Computed values

Q: What does r²SCAN give for HoHO (F-43m)?
A: The V/N is 11.9 Å3/atom.